am-InGaZnO$_4$, O atom (bonded to 1 In and 2 Zn; 3.00 Å from the defect) at interstitial H (charge +1; as a hydroxyl; nearest metals Zn at 2.5 Å, Ga at 2.5 Å, In at 2.6 Å, In at 3.4 Å and In at 3.4 Å) / DFT (r2SCAN) (remark: not checked against measurements; a learned potential made the glass; without the cell's charged background, about 0.2 eV higher per unit of positive charge; with the core hole its sign may differ) / O 1s BE shift (initial state only) vs. mean O BE of the defect-free film -0.59 eV / change in the atom's initial-state O 1s binding energy on introducing the defect 0.15 eV